Calculated properties

At the GGA-PBEsol level, C6 Ta5 Zr1 [P2/m, no. 10] (biaxial ε∥ = -2%, (001) plane) shows a density of states within about 0.4 eV of the Fermi energy of 0.308 states/eV per atom, a strain energy per atom of 18.30 meV/atom and an average in-plane normal stress (+ tensile, − compressive) of -13.58 GPa. At the DFT-LDA level, Hf1 Mn2 O6 Ti1 [R3, no. 146] (biaxial ε∥ = -1%, (0001) plane) shows a V/N of 10.5 Å³ per atom. At the GGA-PBE level, beta-quartz SiO2 (biaxial ε∥ = +1.6%, (11-20) plane) shows a lattice strain perpendicular to the (11-20) planes of -1.616 %. Experiment gives unstrained ZnS (β, F-43m) a band gap of 3.54 eV (300 K). According to GW (G₀W₀@LDA), zinc-blende ZnS [F-43m] (+3% shear strain between [110] and [001]) has a calculated minimum direct band gap of 3.297 eV. At the HSE06@PBE level, As1 I1 Lu1 Rb1 [R3m, no. 160] (P = 4 GPa) shows a calculated band gap Eg of 2.37 eV. According to GGA-PBE, Ge2 Mg1 O4 Zn1 [Pm, no. 6] has a ρ of 3.778 g cm⁻³, an average nearest-neighbor distance ⟨dNN⟩ of 1.934 angstrom, a unit cell dimension a of 5.477 angstrom, a b of 3.221 angstrom, a unit cell dimension c of 7.646 angstrom and an interaxial angle β in the conventional cell of 103.1 degrees. At the GGA-PBE level, Cd3 Pd1 [Pm-3m, no. 221] shows a heat of formation of -0.20 eV atom⁻¹. According to PW91, Hg1 Sr1 [Pm-3m, no. 221] has a density of states within about 0.2 eV of the Fermi energy of 0.689 states/eV per atom and a mean Fermi velocity ⟨vF⟩ of 6.017 10⁵ m/s. At the GGA-PBEsol level, Si4 Ta1 Ti2 V1 [Pmmm, no. 47] (ε_[100] = -1.2%, uniaxial) shows a maximum first-shell Ta–neighbour separation r_max of 2.889 angstrom and a mean transverse normal strain of 0.450 %. At the GFN1-xTB (tight binding) level, zinc-blende InP [F-43m] (+1% uniaxial strain along [111]) shows a strain energy per atom of 0.710 meV/atom and a longitudinal stress in uniaxial tension (+) or compression (−) of 0.869 GPa. At the GGA-PBEsol level, Mg3CuZn2O6 [P3m1] shows a calculated band gap Eg of 0.00 eV. At the r2SCAN meta-GGA level, Cu3 Ni3 Sn2 [Pmm2, no. 25] (biaxial ε∥ = +1%, (100) plane) shows a density of states within about 0.2 eV of the Fermi energy of 0.496 states/eV per atom, a strain energy per atom of 1.770 meV/atom and an average in-plane normal stress (+ tensile, − compressive) of 2.257 GPa. According to GGA-PBE, theta-TaN [P-6m2, no. 187] (biaxial ε∥ = -3%, (0001) plane) has a density of states within about 0.2 eV of the Fermi energy of 0.030 states/eV per atom, a strain energy per atom of 52.06 meV/atom and an average in-plane normal stress (+ tensile, − compressive) of -27.17 GPa. According to AM05, Mg5 O6 Zn1 [C2/m, no. 12] (remark: doubtful: it includes the strain energy of another functional's geometry) has a heat of formation of -2.42 eV atom⁻¹. At the GGA-PBEsol level, C1 Cr1 N2 Ta2 [P-6m2, no. 187] (at the lattice parameters of Ta2WCN2) (remark: doubtful) shows a density of states within about 0.2 eV of the Fermi energy of 0.498 states/eV per atom, an unscreened plasma energy averaged over polarisation directions of 1.730 eV, a free-carrier plasma energy in the ab plane of 2.020 eV, a c-axis Drude plasma frequency of 0.903 eV, a ρ0λ averaged over transport directions of 28.35 10⁻¹⁶ Ω m² and a basal-plane resistivity scaling figure of merit (ρ0λ) of 21.86 10⁻¹⁶ Ω m². At the GGA-PBE level, Hf1 Mo1 N4 Ti2 [P3m1, no. 156] (P = 4.5 GPa) shows a unit cell dimension a of 2.957 angstrom, a unit cell dimension c of 10.68 angstrom, a ρ of 8.749 g cm⁻³, an average nearest-neighbor distance ⟨dNN⟩ of 2.140 angstrom, a shortest N nearest-neighbour distance of 2.104 angstrom and a maximum first-shell N–neighbour separation r_max of 2.283 angstrom.